Calculated properties

According to r²SCAN+rVV10, FeZn₃Hg₈Te₁₂ [#1] has a formation enthalpy of -0.23 eV per atom.
At the r²SCAN+rVV10 level, Bi₂Sn₃Sb₆ [#166] shows a formation enthalpy of 0.01 eV per atom.
At the r2SCAN level, CsGdMgS3 [Cmcm] shows a formation enthalpy of -1.94 eV per atom.
At the r²SCAN+rVV10 level, HfTeSe₄ [#10] shows a formation enthalpy of -0.76 eV per atom.
According to r2SCAN, Sr2MgWO6 [I4/m] has a formation enthalpy of -3.03 eV per atom.
According to r2SCAN, spinel Cr₄InAgS₈ has a formation enthalpy of -0.95 eV per atom.
At the r²SCAN+rVV10 level, CrPSe₃ [#12] shows a formation enthalpy of -0.45 eV per atom.
At the r2SCAN level, Hf₄PrN₆ [#63] shows a formation enthalpy of -1.91 eV per atom.